When Mg6AlB3S12 (Pm) is calculated with PBE, the mean distance from B to its 3 nearest neighbours is 1.842 Å and the mean distance from Al to its 3 nearest neighbours is 2.221 Å.